When MoRu (P-6m2, No. 187) (-2% [11-20] uniaxial strain) is calculated with GGA-PBEsol, the lattice constant c is 4.415 Å, the density ρ is 11.52 g/cm3, the average nearest-neighbor distance ⟨d_NN⟩ is 2.685 Å, the minimum first-shell distance around Mo is 2.685 Å, the distance from molybdenum to the furthest atom in its first coordination sphere is 2.746 Å and the ⟨ε_⊥⟩ is 0.628 %. When CrBN2 (P-6m2, No. 187) is calculated with rVV10 (remark: doubtful), the lattice constant c is 7.281 Å. When Ba2PbSnO6 (P4/mmm, No. 123) (-1.5% [100] uniaxial strain) is calculated with GGA-PBEsol, the lattice constant c is 4.226 Å, the density ρ is 7.790 g/cm3, the average nearest-neighbor distance ⟨d_NN⟩ is 2.244 Å, the minimum first-shell distance around O is 2.046 Å, the distance from oxygen to the furthest atom in its first coordination sphere is 2.146 Å and the ⟨ε_⊥⟩ is 0.381 %. We ran GGA-PBEsol on MnCo4Ni3 (P-4m2) (+3% biaxial strain in the (100) plane) and found that its lattice constant c is 7.111 Å, its density ρ is 8.929 g/cm3, its average nearest-neighbor distance ⟨d_NN⟩ is 2.421 Å, its minimum first-shell distance around Mn is 2.473 Å, its distance from manganese to the furthest atom in its first coordination sphere is 2.595 Å and its strain component in the direction normal to (100) is -3.568 %.